Formula  Symmetry  System  Method  Result
MnCoGe2(100)  C2/m, monoclinic  5.5-Å-thick slab  GGA-PBEsol  work function Φ 4.31 eV
ordered Si1.5Ge1.5N4  Pm, monoclinic  -  GGA-PBEsol  ε∞ (isotropic average) 4.712